Computed values

1. orthorhombic Pb3CoMn2 in Cmmm, orthorhombic: PET-OMat-S (machine-learned potential) B_0 1 GPa